Simulation summary

Compound, Space group, Case, Functional, Result
CuLaBaO4, "I4mm, #107", +3% biaxial strain in the (001) plane, LAK, electronic density of states near the Fermi level (within about 0.2 eV) 0.226 states/eV per atom
ZnCuCdAu, "F-43m, #216", -, HSEsol, electronic density of states near the Fermi level (within about 0.2 eV) 0.212 states/eV per atom; average electron speed at the Fermi level 16.11 10⁵ m/s
AgLa2Si, "Fm-3m, #225", -, BLYP, electronic density of states near the Fermi level (within about 0.2 eV) 0.976 states/eV per atom; average electron speed at the Fermi level 2.485 10⁵ m/s
VTiGe, "P4/nmm, #129", +1.2% shear strain between [001] and [110], r2SCAN+SOC, electronic density of states near the Fermi level (within about 0.2 eV) 0.527 states/eV per atom; energy relative to the unstrained structure 0.627 meV atom⁻¹; shear stress 1.121 GPa